DFT results

Li$_4$B$_3$N$_3$Se$_2$ [R32] / PBEsol, fully quasi-harmonic / fully quasi-harmonic average linear thermal expansivity at room temperature using the PBEsol functional 62.3 ×10⁻⁶ K⁻¹
Li7Cr2Mn4P6 [P1] / r2SCAN / magnetization M 0.00 μ_B/atom